crystal, system, functional, remark, result
amorphous In-Zn oxide (In:Zn = 1:1), "Zn atom (bonded to 3 O; to 4 O without the defect; 1.69 Å from the defect) at an O vacancy (charge 0; the missing O was bonded to 1 In and 3 Zn; nearest metals In at 1.7 Å, Zn at 1.7 Å, Zn at 1.7 Å, Zn at 2.6 Å and Zn at 3.3 Å)", HSE06 on r2SCAN geometries, such values missed their lab check; a learned potential made the glass, ⁶⁷Zn quadrupole coupling C_Q (eQV_zz/h) -22.2 MHz
"amorphous multicomponent oxide with In, Ga and Zn cations in a mole ratio of 1:2:1", "Zn atom (bonded to 4 O; 3.94 Å from the defect) at an O vacancy holding two H (charge 0; as two H on metals; the missing O was bonded to 1 Ga and 3 Zn; nearest metals Zn at 1.7 Å, Zn at 1.9 Å, Zn at 1.9 Å, Ga at 2.4 Å and In at 3.5 Å)", DFT (r2SCAN), such values missed their lab check; a learned potential made the glass; includes a lasting rearrangement of the glass, ⁶⁷Zn quadrupole coupling C_Q (eQV_zz/h) -21.1 MHz; electric field gradient asymmetry parameter 0.84
"amorphous multicomponent oxide with In, Ga and Zn cations in a mole ratio of 5:1:6", "Zn atom (bonded to 4 O; 2.51 Å from the defect) at interstitial H (charge +1; as a hydroxyl; nearest metals Zn at 2.5 Å, Zn at 2.6 Å, In at 2.6 Å, In at 2.6 Å and In at 2.8 Å)", LAK on r2SCAN geometries, such values missed their lab check; a learned potential made the glass, ⁶⁷Zn quadrupole coupling C_Q (eQV_zz/h) -13.6 MHz
amorphous In-Zn oxide (In:Zn = 1:2), "Zn atom (neighbours O at 1.93, 2.00 and 2.02 Å; H at 1.69 Å; nearest metal Zn at 3.06 Å; 1.69 Å from the defect) at an O vacancy holding one H (charge +1; as H on metal; the missing O was bonded to 3 In and 1 Zn; nearest metals Zn at 2.1 Å, In at 2.1 Å, In at 2.6 Å, In at 3.1 Å and In at 3.2 Å)", DFT (r2SCAN), such values missed their lab check; a learned potential made the glass, ⁶⁷Zn quadrupole coupling C_Q (eQV_zz/h) 19.0 MHz; electric field gradient asymmetry parameter 0.57